Simulation summary

Within DFT-r2SCAN, Ag diffusion along the Σ5 (310)[001] symmetric tilt grain boundary in fcc Rh (remark: this method missed its lab check) is found to have an energy of the substitutional Ag above the most stable state of Ag there of 0.00 eV, an energy of the pair of substitutional Ag and a vacancy on Rh sites above the most stable state of Ag there of 1.14 eV and an energy of the Ag interstitial or interstitialcy above the most stable state of Ag there of 1.03 eV.

Within RPBE, Ag diffusion in bulk Cu (remark: the same calculation in r2SCAN missed its lab check) is found to have an energy of the substitutional Ag above the most stable state of Ag there of 0.00 eV and an energy of the pair of substitutional Ag and a vacancy on Cu sites above the most stable state of Ag there of 0.88 eV.